Crystal	Space group	Case	Method	⟨v$_{F}$⟩ [×10⁵ m/s]
SrZn11	I41/amd	r2SCAN structure	r2SCAN	8.66